{"formula": "monoclinic Cu2 Ga2 O3 S1", "sg": "Cm", "case": "cell parameters taken from Cu₂In₂SO₃", "xc": "SevenNet-0 (machine-learned potential)", "lowest Γ-point phonon frequency excluding acoustic modes (imaginary reported as negative) [1/cm]": -60.11}
{"formula": "trigonal hafnium titanium telluride (Hf₂TiTe₆)", "sg": "P3̄m1", "case": "(0001) biaxial strain, ε = -1%", "xc": "vdW-DF2", "D(E) averaged from about 0.2 eV below to about 0.2 eV above E_F [states/eV per atom]": 0.365}
{"formula": "monoclinic Ga2 S2 Se1", "sg": "Cm", "xc": "optB88-vdW", "remark": "doubtful: it includes the strain energy of another functional's geometry", "ΔE_f [eV/atom]": -0.70}
{"formula": "tetragonal Ag1 La1 O1 Se1", "sg": "P4/nmm", "case": "ε_[001] = -2%, uniaxial", "xc": "DFT-PBEsol", "cell volume per atom [Å^3/atom]": 19.0}
{"formula": "CsCl-type IrAl", "xc": "HSE12", "cell volume per atom [Å^3/atom]": 13.2}
{"formula": "RhPt3Zn4", "sg": "P4/mmm", "xc": "r²SCAN+SOC", "ΔE_f [eV/atom]": -0.56}
{"formula": "tetragonal ZrRu₂Zn intermetallic", "sg": "P4/mmm", "xc": "SevenNet-0 (machine-learned potential)", "ΔE_f [eV/atom]": -0.28}
{"formula": "rhombohedral Sb2 Se2 Te1", "sg": "R3̄m", "case": "ε_[112̄0] = -1%, uniaxial", "xc": "r²SCAN+D3(BJ)", "elastic strain energy [meV atom⁻¹]": 0.583, "uniaxial stress (+ tensile, − compressive) [GPa]": -0.648}
{"formula": "orthorhombic Pd₂Pt₃Ag₄ intermetallic", "sg": "Fmm2", "xc": "DFT-PBEsol", "longitudinal wave speed c_L in a polycrystal [km s⁻¹]": 4.241, "transverse elastic wave velocity in the polycrystal [km s⁻¹]": 1.994, "Debye temperature derived from elastic moduli [K]": 268.0}
{"formula": "tetragonal ordered In₀.₂Al₀.₈P", "sg": "I4̄m2", "xc": "DFT-r2SCAN", "ΔE_f [eV/atom]": -0.66}
{"formula": "rhombohedral C1 Hf2 S1", "sg": "R3m", "xc": "DFT-r2SCAN", "remark": "doubtful", "unscreened plasma frequency along c [eV]": 1.257, "ρ_0λ along c [10⁻¹⁶ Ω m²]": 138.6}
{"formula": "tetragonal TaVW₄Mo₂ intermetallic", "sg": "P4̄m2", "xc": "DFT-r2SCAN", "density ρ [g/cm^3]": 15.31, "mean NN distance [Å]": 2.724, "lattice constant a [Å]": 4.465, "unit cell dimension c [Å]": 6.308, "mean bond length between the V site and its 8 nearest neighbours [Å]": 2.716}
{"formula": "tetragonal titanium iridium silicide (Ti₂IrSi₃)", "sg": "P4/mmm", "xc": "rev-vdW-DF2", "ΔE_f [eV/atom]": -0.48}
{"formula": "rhombohedral lithium yttrium selenide (LiYSe₂)", "sg": "R3m", "xc": "SCAN0", "theoretical direct band gap [eV]": 4.293}
{"formula": "orthorhombic hafnium vanadium nitride (Hf₃VN₄)", "sg": "Pmmm", "xc": "DFT-PBEsol", "ΔE_f [eV/atom]": -1.66}
{"formula": "orthorhombic mercury fluoride (HgF₂)", "sg": "Pnma", "case": "ε_[100] = +2%, uniaxial", "xc": "PET-OMAD-S+D3(BJ) (machine-learned potential)", "elastic strain energy [meV atom⁻¹]": 0.948, "uniaxial stress (+ tensile, − compressive) [GPa]": 1.177}
{"formula": "MnAsS4", "sg": "C2/m", "xc": "r²SCAN+rVV10", "ΔE_f [eV/atom]": -0.51}
{"formula": "monoclinic strontium sulfide (SrS₂)", "sg": "C2/c", "xc": "AFQMC", "cohesive energy E_c [eV/atom]": 4.204}
{"formula": "rhombohedral lithium ruthenium fluoride (LiRuF₆)", "sg": "R3̄", "xc": "DFT-HSE06", "theoretical E_g [eV]": 3.60}
{"formula": "trigonal Mg1 O6 S2 Zn7", "sg": "P3m1", "xc": "r²SCAN+D4", "remark": "doubtful: it includes the strain energy of another functional's geometry", "mixing energy relative to MgZn₇O₈ and MgZn₇S₈ in the P3m1 structure [meV atom⁻¹]": 45.08}
{"formula": "trigonal Cs1 Rb1 Se1 Te1", "sg": "P3m1", "xc": "WC", "cell volume per atom [Å^3/atom]": 43.8}
{"formula": "tetragonal platinum nickel palladium silicide (Pt₄NiPd₃Si₄)", "sg": "I4̄2m", "xc": "DFT-PBEsol", "cell volume per atom [Å^3/atom]": 13.9}
{"formula": "In4BAs2PSb2", "sg": "Cm", "case": "-2.4% biaxial strain in the (001) plane, other dimensions held", "xc": "DFT-r2SCAN", "remark": "without LO-TO splitting", "maximum zone-center phonon frequency (no LO-TO splitting) [1/cm]": 596}
{"formula": "rhombohedral Ca₂Rh₃Ni intermetallic", "sg": "R3̄m", "xc": "DFT-r2SCAN", "lattice constant a [Å]": 5.308, "unit cell dimension c [Å]": 12.47, "density ρ [g/cm^3]": 7.329, "mean NN distance [Å]": 2.725}